{"compound": "FeB2N3", "space_group": "R32", "system": "-2.4% biaxial strain in the (0001) plane", "method": "DFT-r2SCAN", "maximum site-projected spin moment [Bohr magnetons]": 0.673}
{"compound": "NbVWS8", "space_group": "Cm", "method": "r²SCAN+D3(BJ)", "average volume per atom [Å3/atom]": 27.1}